compound & space group & system & functional & computed E$_{gap}$ [eV] \\
\hline
LaCu & P63/mmc & - & PBEsol+SOC & 0.0 \\
triclinic C$_{16}$H$_8$F$_6$O$_6$S$_2$ & No. 2 & under 1.5 GPa & DD-r2SCANH & 3.9 \\